Task: estimate the HSE result for an O dopant on an As site complexed with a Si dopant on a Ga site in GaAs (gallium monoarsenide) (lowest-energy configuration for each charge state).
Answer: relaxation volume (charge 0) -22.3 Å³, slope of the formation energy with tensile biaxial strain in the (001) plane (charge 0, minimum over orientations) 28 meV/%, slope of the formation energy with tensile biaxial strain in the (001) plane (charge 0, maximum over orientations) 289 meV/%, slope of the formation energy with tensile strain under uniaxial stress along [110] (charge 0, minimum over orientations) -5 meV/% and slope of the formation energy with tensile strain under uniaxial stress along [110] (charge 0, maximum over orientations) 158 meV/%

Task: estimate the r²SCAN result for C on Al's site next to Si on Al's site in α-Al2O3 in R-3c (in its lowest form at each charge) (remark: not checked against measurements).
Answer: relaxation volume (charge 0) -3.0 Å³, slope of the formation energy with tensile biaxial strain in the (001) plane (charge 0) 161 meV/% and slope of the formation energy with tensile strain under uniaxial stress along [100] (charge 0) 57 meV/%

Task: estimate the HSE result for a Be dopant on an Al site complexed with a Be dopant on an Al site in AlAs (aluminium arsenide) (lowest-energy configuration for each charge state) (remark: not checked against measurements).
Answer: relaxation volume (charge 0) -13.0 Å³, slope of the formation energy with tensile biaxial strain in the (001) plane (charge 0, minimum over orientations) 17 meV/%, slope of the formation energy with tensile biaxial strain in the (001) plane (charge 0, maximum over orientations) 160 meV/%, slope of the formation energy with tensile strain under uniaxial stress along [110] (charge 0, minimum over orientations) -23 meV/% and slope of the formation energy with tensile strain under uniaxial stress along [110] (charge 0, maximum over orientations) 118 meV/%

Task: estimate the DD-r2SCAN result for the P–vacancy pair (E center) in Ge (germanium) (lowest-energy configuration for each charge state).
Answer: relaxation volume (charge 0) -19.6 Å³, slope of the formation energy with tensile biaxial strain in the (001) plane (charge 0, minimum over orientations) 86 meV/%, slope of the formation energy with tensile biaxial strain in the (001) plane (charge 0, maximum over orientations) 180 meV/%, slope of the formation energy with tensile strain under uniaxial stress along [110] (charge 0, minimum over orientations) 0 meV/% and slope of the formation energy with tensile strain under uniaxial stress along [110] (charge 0, maximum over orientations) 177 meV/%

Task: estimate the RPBE result for P at a substitutional site in Ta (elemental tantalum) in Im3̄m, No. 229 (remark: the same calculation in PBEsol missed its lab check).
Answer: relaxation volume -5.9 Å³, slope of the formation energy with tensile biaxial strain in the (110) plane 67 meV/% and slope of the formation energy with tensile strain under uniaxial stress along [100] 17 meV/%

Q: What does RPBE give for a Pt dopant on a Zr site in B1 zirconium(III) nitride (remark: not checked against measurements)?
A: The relaxation volume is 5.4 Å³, the slope of the formation energy with tensile biaxial strain in the (001) plane (minimum over orientations) is -148 meV/%, the slope of the formation energy with tensile biaxial strain in the (001) plane (maximum over orientations) is -114 meV/%, the slope of the formation energy with tensile strain under uniaxial stress along [100] (minimum over orientations) is -61 meV/% and the slope of the formation energy with tensile strain under uniaxial stress along [100] (maximum over orientations) is -33 meV/%.

Q: What does DD-r2SCAN give for an Al dopant on a Si site complexed with a N-on-O antisite in sinoite (disilicon dinitride oxide) (lowest-energy configuration for each charge state) (remark: the pair may not be bound; not checked against measurements)?
A: The relaxation volume (charge -2, Fermi level at the valence band top) is 11.7 Å³, the relaxation volume (charge -2, Fermi level at the conduction band bottom) is -8.6 Å³, the slope of the formation energy with tensile biaxial strain in the (001) plane (charge -2, Fermi level at the valence band top) is -227 meV/% and the slope of the formation energy with tensile strain under uniaxial stress along [100] (charge -2, Fermi level at the valence band top) is -158 meV/%.

Task: estimate the DD-r2SCAN result for a Sn dopant on a B site in cubic boron monoarsenide in F4̄3m, No. 216 (lowest-energy configuration for each charge state) (remark: not checked against measurements).
Answer: relaxation volume (charge 0) 23.8 Å³, slope of the formation energy with tensile biaxial strain in the (001) plane (charge 0) -332 meV/% and slope of the formation energy with tensile strain under uniaxial stress along [110] (charge 0) -163 meV/%

Q: What does r²SCAN give for interstitial Zn in rhombohedral LaAlO3 in R-3c (in the lowest form on its migration path) (remark: rough, as the host's stress is far from linear; not checked against measurements)?
A: The relaxation volume (charge +2, Fermi level at the valence band top) is 17.6 Å³ and the relaxation volume (charge +2, Fermi level at the conduction band bottom) is 15.7 Å³.

Q: What does r²SCAN give for a Mn dopant on a Ga site complexed with a Li interstitial in GaN (gallium mononitride) (lowest-energy configuration for each charge state) (remark: not checked against measurements)?
A: The relaxation volume (charge 0) is 8.1 Å³, the slope of the formation energy with tensile biaxial strain in the (001) plane (charge 0) is -165 meV/%, the slope of the formation energy with tensile strain under uniaxial stress along [100] (charge 0, minimum over orientations) is -60 meV/% and the slope of the formation energy with tensile strain under uniaxial stress along [100] (charge 0, maximum over orientations) is -47 meV/%.

Task: estimate the GGA-PBEsol result for a Zn interstitial in cubic boron nitride (in the most stable geometry along its diffusion pathway) (remark: not checked against measurements).
Answer: relaxation volume (charge 0) 20.2 Å³

Task: estimate the HSE result for a Fe dopant on a Hf site in HfSiO₄ (hafnium(IV) silicate) in I4₁/amd, No. 141 (lowest-energy configuration for each charge state) (remark: the spin is unsure; not checked against measurements).
Answer: relaxation volume (charge 0) -2.1 Å³

Q: What does DD-r2SCAN give for an As dopant on a Te site complexed with a H interstitial in CdTe (cadmium(II) telluride) (lowest-energy configuration for each charge state) (remark: not checked against measurements)?
A: The relaxation volume (charge 0) is 1.1 Å³, the slope of the formation energy with tensile biaxial strain in the (001) plane (charge 0) is -2 meV/%, the slope of the formation energy with tensile strain under uniaxial stress along [110] (charge 0, minimum over orientations) is -3 meV/% and the slope of the formation energy with tensile strain under uniaxial stress along [110] (charge 0, maximum over orientations) is 1 meV/%.

Task: estimate the r²SCAN result for Al on C's site next to Sn on C's site in C in Fd-3m (in its lowest form at each charge).
Answer: relaxation volume (charge 0) 24.3 Å³, slope of the formation energy with tensile biaxial strain in the (001) plane (charge 0, minimum over orientations) -1274 meV/%, slope of the formation energy with tensile biaxial strain in the (001) plane (charge 0, maximum over orientations) -1116 meV/%, slope of the formation energy with tensile strain under uniaxial stress along [110] (charge 0, minimum over orientations) -655 meV/% and slope of the formation energy with tensile strain under uniaxial stress along [110] (charge 0, maximum over orientations) -447 meV/%

Task: estimate the RPBE result for Cr on Fe's site in bcc Fe in Im-3m (remark: this method missed its lab check).
Answer: relaxation volume 3.3 Å³, slope of the formation energy with tensile biaxial strain in the (110) plane -41 meV/% and slope of the formation energy with tensile strain under uniaxial stress along [100] -11 meV/%

Q: What does r²SCAN give for a N interstitial complexed with a vacant Ti site in Ti₅Si₃ (pentatitanium trisilicide) in P6₃/mcm, No. 193 (vacancy on the 6g Ti site, in a hole beside the vacant site) (remark: probably only metastable against splitting into two defects)?
A: The relaxation volume (192-site supercell) is -1.7 Å³, the distance from the defect atom to the nearest Ti atom is 2.06 Å and the distance from the N defect atom to the center of the vacant site is 2.44 Å.

Q: What does r²SCAN give for B at a vacancy trap on the O sublattice of IrO₂ (iridium(IV) oxide) in P4₂/mnm, No. 136 (B with 3 O in its coordination shell, host Ir pushed out of the lattice sites) (remark: rough, from a coarse k-mesh)?
A: The relaxation volume is 0.5 Å³.

Task: estimate the r²SCAN result for Pd at a substitutional site complexed with a H interstitial in Si (elemental silicon) (lowest-energy configuration for each charge state) (remark: the spin is unsure).
Answer: relaxation volume (charge -1, Fermi level at the valence band top) 0.4 Å³, relaxation volume (charge -1, Fermi level at the conduction band bottom) 3.2 Å³, slope of the formation energy with tensile biaxial strain in the (001) plane (charge -1, Fermi level at the valence band top, minimum over orientations) -55 meV/%, slope of the formation energy with tensile biaxial strain in the (001) plane (charge -1, Fermi level at the valence band top, maximum over orientations) 36 meV/%, slope of the formation energy with tensile strain under uniaxial stress along [110] (charge -1, Fermi level at the valence band top, minimum over orientations) -63 meV/% and slope of the formation energy with tensile strain under uniaxial stress along [110] (charge -1, Fermi level at the valence band top, maximum over orientations) 75 meV/%

Task: estimate the r²SCAN result for a La dopant on a Zr site complexed with a H interstitial in zircon (ZrSiO₄) (lowest-energy configuration for each charge state) (remark: not checked against measurements).
Answer: relaxation volume (charge 0) 19.0 Å³, slope of the formation energy with tensile biaxial strain in the (001) plane (charge 0) -377 meV/%, slope of the formation energy with tensile strain under uniaxial stress along [100] (charge 0, minimum over orientations) -214 meV/% and slope of the formation energy with tensile strain under uniaxial stress along [100] (charge 0, maximum over orientations) -146 meV/%

Q: What does HSE give for a B dopant on an Al site complexed with an Y dopant on an Al site in AlN (aluminium nitride) (lowest-energy configuration for each charge state) (remark: not checked against measurements)?
A: The relaxation volume (charge -1, Fermi level at the valence band top) is 8.5 Å³, the relaxation volume (charge -1, Fermi level at the conduction band bottom) is 1.5 Å³, the slope of the formation energy with tensile biaxial strain in the (001) plane (charge -1, Fermi level at the valence band top) is -415 meV/%, the slope of the formation energy with tensile strain under uniaxial stress along [100] (charge -1, Fermi level at the valence band top, minimum over orientations) is -207 meV/% and the slope of the formation energy with tensile strain under uniaxial stress along [100] (charge -1, Fermi level at the valence band top, maximum over orientations) is -28 meV/%.

Task: estimate the DD-r2SCAN result for a Sb dopant on a Ge site in rutile germanium(IV) oxide (lowest-energy configuration for each charge state) (remark: not checked against measurements).
Answer: relaxation volume (charge +1, Fermi level at the valence band top) 6.3 Å³, relaxation volume (charge +1, Fermi level at the conduction band bottom) 14.7 Å³, slope of the formation energy with tensile biaxial strain in the (001) plane (charge +1, Fermi level at the valence band top) -107 meV/% and slope of the formation energy with tensile strain under uniaxial stress along [100] (charge +1, Fermi level at the valence band top) -28 meV/%

Task: estimate the r²SCAN result for Rh on In's site in zinc-blende InP in F-43m (in its lowest form at each charge).
Answer: relaxation volume (charge -1, Fermi level at the valence band top) -14.7 Å³, relaxation volume (charge -1, Fermi level at the conduction band bottom) -28.4 Å³, slope of the formation energy with tensile biaxial strain in the (001) plane (charge -1, Fermi level at the valence band top) 57 meV/% and slope of the formation energy with tensile strain under uniaxial stress along [110] (charge -1, Fermi level at the valence band top) 28 meV/%

Task: estimate the r²SCAN result for a Mo dopant on an In site complexed with a F interstitial in bixbyite diindium trioxide (lowest-energy configuration for each charge state) (remark: not checked against measurements).
Answer: relaxation volume (charge 0) 1.4 Å³

Task: estimate the HSE result for interstitial Ar in MgO in Fm-3m (in the lowest form on its migration path) (remark: a rival form or path lies close; not checked against measurements).
Answer: relaxation volume (charge 0) 34.4 Å³

Task: estimate the HSE result for a C interstitial in GaP (gallium monophosphide) (in the most stable geometry along its diffusion pathway) (remark: not checked against measurements).
Answer: relaxation volume (charge +2, Fermi level at the valence band top) 15.5 Å³ and relaxation volume (charge +2, Fermi level at the conduction band bottom) 9.0 Å³

Task: estimate the DD-r2SCAN result for a Sc dopant on a Si site complexed with an O interstitial in 4H-carborundum in P6₃mc, No. 186 (lowest-energy configuration for each charge state) (remark: not checked against measurements).
Answer: relaxation volume (charge 0) 18.7 Å³, slope of the formation energy with tensile biaxial strain in the (001) plane (charge 0) -701 meV/%, slope of the formation energy with tensile strain under uniaxial stress along [100] (charge 0, minimum over orientations) -335 meV/% and slope of the formation energy with tensile strain under uniaxial stress along [100] (charge 0, maximum over orientations) -169 meV/%

Q: What does HSE give for a Rh dopant on a Zn site in ZnO (zinc monoxide) (lowest-energy configuration for each charge state) (remark: not checked against measurements)?
A: The relaxation volume (charge 0) is 5.6 Å³, the slope of the formation energy with tensile biaxial strain in the (001) plane (charge 0) is -56 meV/% and the slope of the formation energy with tensile strain under uniaxial stress along [100] (charge 0) is -16 meV/%.

Task: estimate the r²SCAN result for a S dopant on an O site complexed with a vacant O site in o-hafnium(IV) oxide in Pca2₁, No. 29 (in the most stable geometry along its diffusion pathway) (remark: a rival form or path lies close; energies and stresses disagree on it; not checked against measurements).
Answer: relaxation volume (charge 0) 6.9 Å³

Q: What does HSE give for a vacant Te site complexed with a H interstitial in ZnTe (zinc telluride) (lowest-energy configuration for each charge state) (remark: not checked against measurements)?
A: The relaxation volume (charge +1, Fermi level at the valence band top) is 0.7 Å³, the relaxation volume (charge +1, Fermi level at the conduction band bottom) is 18.2 Å³, the slope of the formation energy with tensile biaxial strain in the (001) plane (charge +1, Fermi level at the valence band top, minimum over orientations) is -27 meV/%, the slope of the formation energy with tensile biaxial strain in the (001) plane (charge +1, Fermi level at the valence band top, maximum over orientations) is 48 meV/%, the slope of the formation energy with tensile strain under uniaxial stress along [110] (charge +1, Fermi level at the valence band top, minimum over orientations) is -20 meV/% and the slope of the formation energy with tensile strain under uniaxial stress along [110] (charge +1, Fermi level at the valence band top, maximum over orientations) is 67 meV/%.

Q: What does r²SCAN give for a single additional Co atom in NiSi₂ (nickel disilicide) in Fm3̄m, No. 225 (on a Ni site, having kicked out the Ni atom) (remark: the real crystal may never be dilute in its defects)?
A: The relaxation volume (192-site supercell) is 3.2 Å³, the distance from the defect atom to the nearest Si atom is 2.31 Å and the Bader charge of the Co defect atom is -0.95 e.

Q: What does r²SCAN give for He at a vacancy trap on the N sublattice of HfN (hafnium(III) nitride) in Fm3̄m, No. 225 (He coordinated by 3 Hf and 3 N) (remark: rough, from a coarse k-mesh)?
A: The relaxation volume is 3.5 Å³.

Task: estimate the HSE result for a Pd interstitial in cubic scandium sesquioxide (in the most stable geometry along its diffusion pathway) (remark: a rival form or path lies close; not checked against measurements).
Answer: relaxation volume (charge 0) 14.6 Å³